First-principles data

r²SCAN+rVV10 predicts that hexagonal CeHoH2I4 [P-6m2] has a size of the spin moment μ_S per cerium atom with spin-orbit interaction, neglecting the 4f moments on holmium of 0.92 Bohr magnetons and a net spin moment μ_S calculated with spin-orbit coupling, not counting the Ho 4f electrons of 0.99 μB per formula unit.